Calculated properties

Within r2SCAN, Al4TiO8 (C2/m) is found to have a formation energy of -3.29 eV per atom.
W$_{8}$O$_{25}$ (P-4) was studied in r2SCAN, where its formation energy equals -2.22 eV per atom.
Within r2SCAN, MoCo$_{2}$Zn (Fm-3m) is found to have a formation energy of 0.04 eV per atom.
Zn2Be3O5 (Cmc21) was studied in r2SCAN+rVV10, where its formation energy equals -2.44 eV per atom.
Within r2SCANh, Ag15 N32 P15 Ti1 Zn1 (I4̄) is found to have a formation energy of -0.24 eV per atom.
Within r2SCAN, Ca$_{2}$ScTaO$_{6}$ (P2$_{1}$/c) is found to have a formation energy of -3.50 eV per atom.
Within r2SCAN, HfAuIn (F-43m) is found to have a formation energy of -0.52 eV per atom.
CrNb$_{4}$V$_{2}$SiO$_{20}$ (P-4) was studied in r2SCAN, where its formation energy equals -2.64 eV per atom.